Simulation summary

Q: What does HSE06+D3(BJ) give for Cl substituting for S (site 1 of 3) in PdNb2S6 (space group C2/m) (8.33% Cl)?
A: The average DOS within approximately ±0.4 eV of the Fermi level is 0.146 states/eV per atom.

Task: estimate the hybrid DFT (HSE06) result for trigonal BaV₂F₆(101̄1) (space group P3̄1m, #162) (14.3 Å film) (remark: not the ground state).
Answer: surface energy σ 0.50 J/m²

Task: estimate the DFT (r2SCAN) result for an Ir dopant on a vanadium site (Ir_V) in B2 VRu (space group Pm3̄m, #221) (1 in 16).
Answer: ΔE_sub -0.11 eV

Q: What does DFT-PBEsol give for a neutral Cr vacancy (V_Cr) (site 2 of 2) in rhombohedral Ba₂SrCr₂O₈ (space group R3m, #160) (26-atom cell)?
A: The average DOS within approximately ±0.4 eV of the Fermi level is 0.520 states/eV per atom, the spin polarisation in the vicinity of the Fermi level is -4.38 %, the total magnetic moment per cell is 3.69 μ_B and the largest local magnetic moment (spin contribution) is 0.781 μ_B.

Q: What does PET-MAD-S 1.6 (machine-learned potential) give for hexagonal Ca₂AgAuAs₂(112̄0) (space group P6̄m2, #187) (6.6 Å film)?
A: The surface energy σ is 0.88 J/m².

Task: estimate the DFT (r2SCAN) result for trigonal Nb₆C₅N (space group P3̄1m, #162).
Answer: average DOS within approximately ±0.4 eV of the Fermi level 0.398 states/eV per atom

Q: What does hybrid DFT (HSE06) give for tetragonal Sc₅RhGa₄(110) (space group P4/mmm, #123) (7.0 Å film)?
A: The average DOS within approximately ±0.2 eV of the Fermi level is 0.628 states/eV per atom.

Task: estimate the hybrid DFT (HSE06) result for tetragonal ZrPbO₄(110) (space group I4₁/a, #88) (5.5 Å film).
Answer: calculated minimum direct energy gap 2.113 eV